With TASK, we obtain for near-interfacial V_O in an amorphous Y₂O₃/SiO₂ bilayer, both layers amorphous (3.7 Å into the amorphous Y2O3 from interface 1, at a site bonded to 3 Y) (remark: one site in one model; shallow levels aren't counted; a lower structure may be missing) a preferred charge state for a Fermi level at the valence band top of amorphous Y₂O₃ of 2 e and a stable charge state at the CBM of amorphous Y₂O₃ of 0.00 e.